First-principles data

[r2SCAN] ordered IrGa0.25Al0.75 in P4/mmm, tetragonal: number of 5d electrons per iridium atom in filled states = 8.2, centre of gravity of the occupied Ir 5d states with respect to the Fermi energy = -4.19 eV, number of 4s electrons per gallium atom in filled states = 1.0, centre of gravity of the occupied Ga 4s states with respect to the Fermi energy = -9.28 eV, number of 4p electrons per gallium atom in filled states = 2.2, centre of gravity of the occupied Ga 4p states with respect to the Fermi energy = -5.95 eV